DFT results

LaPd5Al2 (I4/mmm), neutral vacant Al site, 32-atom host supercell, chemical potentials taken from the elemental phases
functional: DFT (PBEsol)
remark: doubtful
energy of formation: 2.57 eV

SrMoNiP2 (I-4m2), neutral interstitial Ni, 25-atom host supercell, chemical potentials taken from the elemental phases
functional: DFT (PBEsol)
energy of formation: 1.18 eV

TiPt9Pd2 (P4/mmm), neutral vacant Pd site, 24-atom host supercell, chemical potentials taken from the elemental phases
functional: BEEF-vdW
remark: doubtful: it includes the strain energy of another functional's geometry
energy of formation: 0.51 eV

LaPdAuSn2 (P4/nmm), neutral Au vacancy, 30-atom cell, from the pure elements
functional: MACE-MPA-0 (machine-learned potential)
energy of formation: 0.90 eV